Simulation summary

Calculations on Ge:Al (Fd-3m, [Al] = 6.8×10²⁰ cm⁻³, 1.56% of Ge sites) (periodically repeated neutral dopants, lattice constants fixed at the undoped r2SCAN values, no SOC, L-point conduction band edge) with r2SCAN (remark: not checked against measurements) yield a shift on doping of the lowest level into which the conduction band edge splits of 0.033 eV, a spectral weight of the lowest level into which the conduction band edge splits of 74 %, a shift on doping of the second-lowest level into which the conduction band edge splits of 0.241 eV and a spectral weight of the second-lowest level into which the conduction band edge splits of 15 %.
With r2SCAN, we obtain for crystalline germanium (Fd-3m) doped to 1.4×10²¹ cm⁻³ with substitutional gallium (3.12 atomic percent) (periodically repeated neutral dopants, lattice constants fixed at the undoped r2SCAN values, no SOC, L-point conduction band edge) (remark: not checked against measurements) a shift on doping of the lowest level into which the conduction band edge splits of 0.068 eV, a spectral weight of the lowest level into which the conduction band edge splits of 74 %, a shift on doping of the second-lowest level into which the conduction band edge splits of 0.292 eV and a spectral weight of the second-lowest level into which the conduction band edge splits of 23 %.
Calculations on rhombohedral (R3m) InGaZnO<sub>4</sub> in which 6.25% of the In is replaced by W ([W] = 7.7×10²⁰ cm⁻³) (crystal with Ga and Zn in separate layers, periodic array of neutral dopants, at the undoped r2SCAN lattice, site symmetry 3m, no spin-orbit coupling) with LAK on r2SCAN geometries (remark: not checked against measurements; its carriers are neither clearly free nor bound) yield a shift on doping of the lowest level into which the conduction band edge splits (majority spin) of -0.018 eV, a spectral weight of the lowest level into which the conduction band edge splits (majority spin) of 88 %, a shift on doping of the second-lowest level into which the conduction band edge splits (majority spin) of 0.377 eV and a spectral weight of the second-lowest level into which the conduction band edge splits (majority spin) of 11 %.
With HSE06 on r2SCAN geometries, we obtain for Ge:In (Fd-3m, [In] = 6.8×10²⁰ cm⁻³, 1.56% of Ge sites) (periodically repeated neutral dopants, lattice constants fixed at the undoped r2SCAN values, no SOC, L-point conduction band edge) (remark: not checked against measurements) a shift on doping of the lowest level into which the conduction band edge splits of 0.027 eV, a spectral weight of the lowest level into which the conduction band edge splits of 74 %, a shift on doping of the second-lowest level into which the conduction band edge splits of 0.235 eV and a spectral weight of the second-lowest level into which the conduction band edge splits of 14 %.
With HSE06 on r2SCAN+rVV10 geometries, we obtain for 2H-MoSe<sub>2</sub>:As (P63/mmc, 6.25% Se-site substitution, [As] = 2.0×10²¹ cm⁻³) (ordered uncharged dopants in a bulk layered crystal, r2SCAN+rVV10-optimized lattice of the undoped material, spin-orbit effects ignored) (remark: not checked against measurements) a shift on doping of the lowest level into which the conduction band edge splits of 0.059 eV, a spectral weight of the lowest level into which the conduction band edge splits of 88 %, a shift on doping of the second-lowest level into which the conduction band edge splits of 0.142 eV and a spectral weight of the second-lowest level into which the conduction band edge splits of 8 %.
With TASK on r2SCAN geometries, we obtain for ZnO (space group P63mc) with 2.08% Ta occupancy of the Zn sites (8.8×10²⁰ Ta atoms per cm³) (neutral dopants in a periodic supercell, lattice constants fixed at the undoped r2SCAN values, 3m site symmetry, without SOC) (remark: not checked against measurements) a shift on doping of the lowest level into which the conduction band edge splits of -0.928 eV, a spectral weight of the lowest level into which the conduction band edge splits of 34 %, a shift on doping of the second-lowest level into which the conduction band edge splits of 0.537 eV and a spectral weight of the second-lowest level into which the conduction band edge splits of 61 %.
With TASK on r2SCAN geometries, we obtain for InGaZnO4 (R3m) with Tl on 25% of the Ga sites (3.1×10²¹ cm⁻³) (crystal with Ga and Zn in separate layers, periodic array of neutral dopants, at the undoped r2SCAN lattice, no spin-orbit coupling) (remark: not checked against measurements) a shift on doping of the lowest level into which the conduction band edge splits of -0.517 eV, a spectral weight of the lowest level into which the conduction band edge splits of 91 %, a shift on doping of the second-lowest level into which the conduction band edge splits of 2.094 eV and a spectral weight of the second-lowest level into which the conduction band edge splits of 7 %.
With HSE06 on r2SCAN geometries, we obtain for Si (Fd-3m) with Te on 3.12% of the Si sites (1.5×10²¹ cm⁻³) (periodic array of neutral dopants, at the undoped r2SCAN lattice, no spin-orbit coupling) (remark: not checked against measurements) a shift on doping of the lowest level into which the conduction band edge splits of -0.396 eV, a spectral weight of the lowest level into which the conduction band edge splits of 72 %, a shift on doping of the second-lowest level into which the conduction band edge splits of 0.165 eV and a spectral weight of the second-lowest level into which the conduction band edge splits of 23 %.